First-principles data

Within Boltzmann equation in PET-OMat, on a structure that the potential relaxed and DFT didn't, CaDy2Ta2WN6 in No. 63 (temperature: 300) is found to have a κC/(κP + κC) at 300 K (phonon BTE, ML potential) of 0.66 %, a four-phonon scattering fraction for heat-carrying phonons at 300 K (BTE, MLIP) of 5.2 %, a phonon mean free path at 50% cumulative lattice thermal conductivity at 300 K (BTE, machine-learning potential) of 85.5 nm, a lattice contribution to the a-axis thermal conductivity at 300 K (MLFF + BTE) of 21.69 W m-1 K-1, a MLIP-BTE κl ∥ b at 300 K of 25.78 W m-1 K-1 and a c-axis lattice thermal conductivity at 300 K from the Boltzmann transport equation with a machine-learned potential of 18.36 W m-1 K-1.
Within Boltzmann equation in PET-MAD, on a structure that the potential relaxed and DFT didn't, MgPtO3 in R-3 (temperature: 300) is found to have a κC/(κP + κC) at 300 K (phonon BTE, ML potential) of 1.24 %, a four-phonon scattering fraction for heat-carrying phonons at 300 K (BTE, MLIP) of 5.0 %, a phonon mean free path at 50% cumulative lattice thermal conductivity at 300 K (BTE, machine-learning potential) of 62.8 nm, a lattice contribution to the a-axis thermal conductivity at 300 K (MLFF + BTE) of 21.50 W m-1 K-1, a MLIP-BTE κl ∥ b at 300 K of 21.50 W m-1 K-1 and a c-axis lattice thermal conductivity at 300 K from the Boltzmann transport equation with a machine-learned potential of 12.78 W m-1 K-1.
PtSiS in No. 198 (temperature: 300) was studied in Boltzmann equation in PET-MAD, on a structure that the potential relaxed and DFT didn't, where its κC/(κP + κC) at 300 K (phonon BTE, ML potential) equals 0.20 %, its four-phonon scattering fraction for heat-carrying phonons at 300 K (BTE, MLIP) equals 4.9 %, its phonon mean free path at 50% cumulative lattice thermal conductivity at 300 K (BTE, machine-learning potential) equals 228.1 nm, its lattice contribution to the a-axis thermal conductivity at 300 K (MLFF + BTE) equals 41.11 W m-1 K-1, its MLIP-BTE κl ∥ b at 300 K equals 41.11 W m-1 K-1 and its c-axis lattice thermal conductivity at 300 K from the Boltzmann transport equation with a machine-learned potential equals 41.11 W m-1 K-1.
Within Boltzmann equation in PET-MAD, on a structure that the potential relaxed and DFT didn't, Cs2Rb3SiBiAs2 in No. 11 (temperature: 300) is found to have a κC/(κP + κC) at 300 K (phonon BTE, ML potential) of 23.64 %, a four-phonon scattering fraction for heat-carrying phonons at 300 K (BTE, MLIP) of 15.4 %, a phonon mean free path at 50% cumulative lattice thermal conductivity at 300 K (BTE, machine-learning potential) of 13.3 nm, a lattice contribution to the a-axis thermal conductivity at 300 K (MLFF + BTE) of 0.33 W m-1 K-1, a MLIP-BTE κl ∥ b at 300 K of 0.47 W m-1 K-1 and a c-axis lattice thermal conductivity at 300 K from the Boltzmann transport equation with a machine-learned potential of 0.35 W m-1 K-1.